Computed values

| formula | system | theory | remark | result |
|---|---|---|---|---|
| the reaction SiI2* → SiI* + I* on Si-terminated hexagonal MoSi2(10-11) | - | harmonic transition-state theory on optB88-vdW//rev-vdW-DF2 | the same calculation in rev-vdW-DF2 missed its lab check on barriers; the surface itself rearranges | log10 of the forward rate constant in s⁻¹ (200 °C) 10.5; log10 of the forward rate constant in s⁻¹ (300 °C) 10.9; log10 of the forward rate constant in s⁻¹ (400 °C) 11.1; log10 of the backward rate constant in s⁻¹ (300 °C, per site at unit coverages) 6.4 |
| Ag impurity at the Σ9 (221)[11̄0] symmetric tilt grain boundary in face-centered cubic Rh | substituting for Rh 0.6 Å from the boundary plane, one solute atom per 0.87 nm² | r²SCAN | this method missed its lab check | segregation energy from a substitutional site in bulk Rh (negative if bound) -0.08 eV |